DFT results

1. K3BP2 in #15, (110) facet, 6.2 Å film: HSE06 surface formation energy 0.2 J m⁻²
2. Zr4IrGa in I422, (100) surface, 16.5 Å film: r2SCAN surface formation energy 2.0 J m⁻²
3. Pt2RhMg3 in #164, (10-10) facet, 11.4 Å film: r2SCAN+SOC (remark: doubtful: it includes the strain energy of another functional's geometry) surface formation energy 1.9 J m⁻²
4. Mn2GeS4 in #227, V_S^{0}, 28-atom cell, from the pure elements: r2SCAN formation enthalpy 1.4 eV